When the second transition state in the aqueous cleavage of the Si-O bond of Si(OH)3-OH by HF with H3O⁺ (3 further explicit waters, etchant at 1 mol/L, its parts already together, associative path; at this point: Si-O breaks) is calculated with B3LYP-D4/C-PCM, the r(Si–O_leaving) is 2.232 Å and the abs(ν_imag) is 149 1/cm.
We ran B3LYP-D4/C-PCM on the third transition state in the aqueous cleavage of the Si-O bond of SiF2-O in the ring SiF2O(SiH2O)2 (a cluster model of strained SiO2) by acid hydrolysis with H3O⁺ (3 further explicit waters, etchant at 1 mol/L, associative path; at this point: Si-O breaks and H transfer) and found that its r(Si–O_leaving) is 2.161 Å and its abs(ν_imag) is 106 1/cm.